GaAlN₂ in P3m1, P3m1 ordered phase, 17% dissimilar pairs | PET-OMAD-S (machine-learned potential) | ΔE relative to the P3m1 ordered structure (33% unlike pairs) -0.324 meV per atom
MgZnO₂ in P3m1, P3m1 ordered phase, 17% dissimilar pairs | WC (remark: doubtful: it includes the strain energy of another functional's geometry) | ΔE relative to the P3m1 ordered structure (33% unlike pairs) 2.352 meV per atom
Ga₂AlN₃ in P3m1, P3m1 ordered phase, 17% dissimilar pairs | PW91 (remark: doubtful: it includes the strain energy of another functional's geometry) | ΔE relative to the P3m1 ordered structure (33% unlike pairs) -0.866 meV per atom